Simulation summary

an atomic Br adsorbate on the Al termination of Al$_3$Ta(110) after preadsorption of C to an areal density of 9.3 atoms/nm² (1.4 nm² cell) was studied in rev-vdW-DF2 (remark: the surface itself rearranges; the layer has a lower arrangement that the search missed; the search may have missed a lower arrangement of the layer; may include a further rebuilding of the surface), where its work function change on adsorption equals 0.13 eV and its highest harmonic wavenumber of the adsorbate equals 160 cm-1.